When the recoil ejection of GeH from the surface of Ge(100)-(2×1):OH,H (one OH and one H per dimer, same-side OH ordering along the row) (1.28 nm² cell, 0 K, one simulation of a 8.223 eV kick along the outward normal to the whole GeH unit, which is anchored by 3 Ge-Ge bonds and whose Ge sits 2.12 Å below the top atom) is calculated with r2SCAN molecular dynamics, the instantaneous restoring force experienced by the GeH moiety at time 124.71 fs is 0.86 eV/Å, the instantaneous restoring force experienced by the GeH moiety at time 154.81 fs is 0.13 eV/Å and the instantaneous restoring force experienced by the GeH moiety at time 187.88 fs is 0.32 eV/Å.